Computed values

a-Si$_{3}$N$_{4}$ with 4.3 NH$_{2}$/nm² and 4.3 NH/nm², tricarbonyl(trimethylenemethane)ruthenium adsorbed on a full inhibitor layer of butylamine (bound by BuNH2 → C4H11N*; 1.7 per nm²), less one molecule per cell,, supercell area 1.16 nm², p$_{gas}$ = 10 Pa / transition-state theory on r²SCAN+rVV10 (remark: not checked against measurements; one patch of a glass that a learned potential made; the slab has a lower form; with estimated vibrations) / lg θ$_{eq}$ for molecular adsorption at 250 °C, with no reactions considered -7.4
B2 RhGa (space group Pm$\bar{3}$m, #221), crystal structure from r2SCAN / r²SCAN + SOC / ballistic-limit conductance per cross-sectional area, current crossing the (001) plane 0.568 ×10¹⁵ S/m² / ballistic-limit conductance per cross-sectional area, current crossing the (110) plane 0.496 ×10¹⁵ S/m² / ballistic-limit conductance per cross-sectional area, current crossing the (111) plane 0.512 ×10¹⁵ S/m²